SnSi$_3$C$_4$ (P-43m, cubic) | PET-OMAD-S (machine-learned potential) | cell volume per atom: 11.6 Å³/atom